β-Ga2O3 (space group C2/m) doped with 9.5×10²⁰ cm⁻³ Ta substituting for 2.5% of the Ga, periodic array of neutral dopants, site beside 6 O, at the undoped r2SCAN lattice, site symmetry m, no spin-orbit coupling; r2SCAN (remark: not checked against measurements); Ta contribution to the conduction band minimum: 3.4 %; CBM spin splitting (minority − majority): 0.036 eV
rutile GeO2 (P42/mnm) with Ta on 4.17% of the Ge sites (1.5×10²¹ cm⁻³), periodic array of neutral dopants, at the undoped r2SCAN lattice, no spin-orbit coupling; HSE06 on r2SCAN geometries (remark: not checked against measurements); Ta contribution to the conduction band minimum: 1.0 %; CBM spin splitting (minority − majority): 0.005 eV